compound	space group	case	method	remark	result
Ni₄GeSi₃	Amm2	+1.5% biaxial strain in the (001) plane	DFT-PBEsol	-	density of states within about 0.2 eV of the Fermi level 0.298 states/eV per atom; energy relative to the unstrained cell 4.759 meV/atom; mean in-plane stress, positive in tension 4.318 GPa
TaWMo intermetallic	P3m1	-	DFT-r2SCAN	-	density of states within about 0.2 eV of the Fermi level 0.693 states/eV per atom; mean Fermi velocity 5.672 10⁵ m/s
IrCo3	Pm-3m	-	DFT-r2SCAN	-	density of states within about 0.2 eV of the Fermi level 0.789 states/eV per atom; mean Fermi velocity 4.348 10⁵ m/s; spin polarisation near the Fermi level -56.58 %; largest spin moment on one atom 2.090 μB
TiMoAgCu₂ intermetallic	I4mm	-	DFT-r2SCAN	-	density of states within about 0.2 eV of the Fermi level 0.875 states/eV per atom
barium strontium niobium oxide BaSrNb₂O₆	Fm3̄m	-	DFT-PBEsol	-	density of states within about 0.2 eV of the Fermi level 0.247 states/eV per atom
CsCl-type ruthenium monosilicide	-	+2% biaxial strain in the (001) plane, other dimensions held	RPBE	doubtful	density of states within about 0.2 eV of the Fermi level 0.147 states/eV per atom
hafnium titanium nitride Hf₃TiN₄	C2/m	+1.5% biaxial strain in the (010) plane	DFT-r2SCAN	-	density of states within about 0.2 eV of the Fermi level 0.372 states/eV per atom
CrHfC2	R-3m	-	DFT (LDA)	doubtful	density of states within about 0.2 eV of the Fermi level 0.555 states/eV per atom; mean Fermi velocity 2.412 10⁵ m/s
titanium vanadium oxide TiVO₄	I4̄m2	+0.75% biaxial strain in the (110) plane	DFT-PBEsol	-	density of states within about 0.2 eV of the Fermi level 0.523 states/eV per atom; spin polarisation near the Fermi level 89.83 %; largest spin moment on one atom 0.912 μB; energy relative to the unstrained cell 0.680 meV/atom; mean in-plane stress, positive in tension 1.489 GPa
Ni₂Cu₃Al₃ intermetallic	P6̄m2	-	DFT-PBE	-	density of states within about 0.2 eV of the Fermi level 0.491 states/eV per atom
NbOTe	-	two-dimensional structure, on the lattice of NbOSe	DFT-PBE	-	density of states within about 0.2 eV of the Fermi level 1.125 states/eV per atom
W₂CSi	R3̄m	-	SCAN	-	density of states within about 0.2 eV of the Fermi level 0.517 states/eV per atom; mean Fermi velocity 5.339 10⁵ m/s
Ta2Nb3As5	R-3m	-	DFT-PBEsol	-	density of states within about 0.2 eV of the Fermi level 0.792 states/eV per atom
platinum palladium silicide PtPdSi₂	Pmn2₁	-0.5% uniaxial strain along [100]	DFT-PBEsol	-	density of states within about 0.2 eV of the Fermi level 0.259 states/eV per atom; energy relative to the unstrained cell 0.190 meV/atom; uniaxial stress, positive in tension -0.584 GPa
hafnium zirconium niobium nitride Hf₂ZrNb₂N₅	I4mm	+1.6% biaxial strain in the (100) plane, other dimensions held	DFT-PBE	-	density of states within about 0.2 eV of the Fermi level 0.370 states/eV per atom; mean in-plane stress, positive in tension 9.490 GPa
CuGaO₂ (copper(I) gallium oxide)	Cmmm	started as Cmmm (form 1)	PBE+U	doubtful	density of states within about 0.2 eV of the Fermi level 0.119 states/eV per atom